First-principles data

| Crystal | Symmetry | System | Functional | Remark | Result |
|---|---|---|---|---|---|
| cubic SrTiO3 | - | Y replacing Ti (YTi) | DD-RSH-CAM | a lower state may be missing; the carriers may be the host's own; a charge may not be stable; this method missed its lab check | transition level above valence band (+1/0) 0.34 eV; transition level below conduction band (+1/0) 3.93 eV |
| monoclinic HfO2 | - | Re replacing Hf (ReHf), net spin 3 μB at charge -2 and 2 μB at charge -3, in a metastable form at charge -3 | HISS | one charge is never the lowest (negative U); the spin is unsure; this method missed its lab check | transition level above valence band (-2/-3) 6.39 eV; transition level below conduction band (-2/-3) 0.19 eV |
| rhombohedral AlF3 | - | H interstitial defect (H_i) | G0W0 from r2SCAN + r2SCAN relaxation energies | the host's gap may be too narrow; not converged with the cell's size; not checked against measurements | transition level above valence band (+1/0) 9.18 eV; transition level above valence band (0/-1) 9.79 eV |
| wurtzite GaN | P63mc | vacancy of Ga, net spin 2 μB at charge -1 and 1 μB at charge -2 | DD-r2SCAN | - | transition level above valence band (-1/-2) 2.12 eV; transition level below conduction band (-1/-2) 1.57 eV |
| sapphire (Al2O3) | - | Br replacing O (BrO) | HSE06 | a lower state may be missing; the carriers may be the host's own; a charge may not be stable; the host's gap may be too narrow; this method missed its lab check | transition level above valence band (+3/+1) 0.47 eV; transition level below conduction band (+3/+1) 7.64 eV |
| Rh_Mo in free-standing monolayer 2H-MoTe2 | - | - | HSE06 | such values missed their lab check | transition level above valence band (0/-1) 1.03 eV; transition level below conduction band (0/-1) 0.54 eV; transition level relative to the vacuum level (0/-1) -4.19 eV |
| 2H-AlN | - | Ge replacing N (GeN), net spin 2 μB at charge +1 and 1 μB at charge 0 | HISS | this method missed its lab check | transition level above valence band (+1/0) 2.74 eV; transition level below conduction band (+1/0) 3.88 eV |
| 4H-SiC | - | O-vacancy pair (OC–VSi), on the hexagonal site of C and the quasi-cubic site of Si, net spin 1 μB at charge +1 and 2 μB at charge 0 | HISS | may be a broken-symmetry spin state; this method missed its lab check | transition level above valence band (+1/0) 1.52 eV; transition level below conduction band (+1/0) 2.16 eV |
| zinc-blende GaP | F-43m | interstitial W | HSE06 | a lower state may be missing; spin-orbit coupling matters here, and is left out; less sure for a partly filled d or f shell; this method missed its lab check | transition level above valence band (+2/+1) 0.56 eV; transition level below conduction band (+2/+1) 1.70 eV; transition level above valence band (+1/0) 1.10 eV; transition level below conduction band (+1/0) 1.16 eV |
| P_Se in free-standing monolayer 2H-MoSe2 | - | - | r2SCAN+rVV10 | the carrier is lower when delocalised; such values missed their lab check | transition level above valence band (+1/0) -0.41 eV; transition level below conduction band (+1/0) 1.98 eV; transition level relative to the vacuum level (+1/0) -5.99 eV |
| low quartz (SiO2) | - | B-C pair (BSi–CO), in its lowest form at each charge | DD-r2SCAN | not checked against measurements | transition level above valence band (+1/0) 4.94 eV; pressure coefficient of the transition level's height above the valence band (+1/0) 45 meV/GPa; pressure coefficient of the transition level's depth below the conduction band (+1/0) 84 meV/GPa |
| N on O's site in amorphous In-Ga-Zn oxide (In:Ga:Zn = 1:2:1) | - | at an O site originally bonded to Ga at 1.82 Å, Ga at 1.90 Å, In at 2.20 Å | r2SCAN | a learned potential made the glass; not checked against measurements, and a related check on crystals missed; one site in one model | transition level above valence band (+1/-1) 0.80 eV |
| ScAl7N8 | Cm | interstitial Si, an ordered alloy | r2SCAN with HSE06 band edges | a lower state may be missing; the guest may have taken a host atom's site; an unsure finite-size correction; the host's gap may be too narrow | transition level above valence band (+4/+3) 2.42 eV; transition level below conduction band (+4/+3) 2.93 eV; transition level above valence band (+3/+2) 2.69 eV; transition level below conduction band (+3/+2) 2.65 eV |
| zinc blende Si0.5Ge0.5 | F-43m | Ge-site vacancy (VGe), an ordered alloy, net spin 0 μB at charge 0 and 1 μB at charge -1 | r2SCAN | the same atoms are lower as another defect; the spin is unsure; this method missed its lab check | transition level above valence band (0/-1) 0.34 eV; transition level below conduction band (0/-1) 0.43 eV |
| magnesium adatom on free-standing monolayer hexagonal BN | - | - | HSE06 | such values missed their lab check | transition level above valence band (+1/0) 1.13 eV; transition level relative to the vacuum level (+1/0) -5.44 eV |
| alpha-Si3N4 | P31c | Re on Si's site, on the 6c site with 4 N neighbours at a mean 1.74 Å | DD-RSH-CAM | spin-orbit coupling matters here, and is left out; less sure for a partly filled d or f shell; the carriers may be the host's own; a charge may not be stable | transition level above valence band (-3/-4) 6.49 eV; transition level below conduction band (-3/-4) 0.76 eV |